Calculated properties

melt-quenched amorphous InGaZnO4 (quench rate 270 K/ps), Ga atom (bonded to 4 O; 3.30 Å from the defect) at an O vacancy (charge +2; the missing O was bonded to 1 In, 1 Ga and 1 Zn; nearest metals In at 1.9 Å, Zn at 2.0 Å, Ga at 2.5 Å, Ga at 3.1 Å and Ga at 3.3 Å) by DFT-r2SCAN (remark: such values missed their lab check; a learned potential made the glass) => ⁷¹Ga C_Q 26.3 MHz, EFG tensor asymmetry 0.08
non-crystalline In–Ga–Zn oxide with [In]:[Ga]:[Zn] = 2:2:1, Ga atom (bonded to 4 O; 3.01 Å from the defect) at interstitial H (charge +1; as a hydroxyl; nearest metals Ga at 2.4 Å, Zn at 2.6 Å, In at 2.7 Å, Ga at 2.8 Å and In at 2.9 Å) by DFT-r2SCAN (remark: such values missed their lab check; a learned potential made the glass) => ⁷¹Ga C_Q 24.7 MHz, EFG tensor asymmetry 0.33
amorphous-phase Ga2O3, Ga atom (bonded to 5 O; to 4 O without the defect; 3.58 Å from the defect) at interstitial H (charge -1; as H on metal; nearest metals Ga at 1.5 Å, Ga at 2.9 Å, Ga at 2.9 Å, Ga at 3.0 Å and Ga at 3.0 Å) by HSE06 on r2SCAN geometries (remark: such values missed their lab check; a learned potential made the glass; usually not the lowest form at this charge; includes a lasting rearrangement of the glass; the sign means little, as η is near 1) => ⁷¹Ga C_Q 18.1 MHz
non-crystalline In–Ga–Zn oxide with [In]:[Ga]:[Zn] = 1:3:2, Ga atom (bonded to 4 O; 1.90 Å from the defect) at an O vacancy (charge +2; the missing O was bonded to 3 Ga; nearest metals Ga at 1.7 Å, Ga at 1.9 Å, Zn at 3.1 Å, Zn at 3.3 Å and Ga at 3.4 Å) by DFT-r2SCAN (remark: such values missed their lab check; a learned potential made the glass; includes a lasting rearrangement of the glass) => ⁷¹Ga C_Q 15.8 MHz, EFG tensor asymmetry 0.22